DFT results

According to RPBE//rev-vdW-DF2, Mo(CH2CHCH2)Cp(CO)2 adsorbed on Mo(321) precovered with 10.8 NH per nm² (lateral cell area: 1.67 nm²) (remark: the same calculation in rev-vdW-DF2 missed its lab check on clean surfaces; an adsorbed state may be short-lived; it may split as it lands; an adsorbate's ring lies on the surface, and has nearly left its metal; it binds differently on the clean surface) has a change in adsorption energy from the clean surface (positive if weaker) of 2.60 eV. According to optB88-vdW//rev-vdW-DF2, RuCp2 adsorbed on Ru(10-15) precovered with 8.9 CO per nm² (lateral cell area: 1.69 nm²) (remark: the same calculation in rev-vdW-DF2 missed its lab check on clean surfaces; an adsorbate's ring lies on the surface, and has nearly left its metal; an adsorbed state may be short-lived) has a change in adsorption energy from the clean surface (positive if weaker) of 1.67 eV.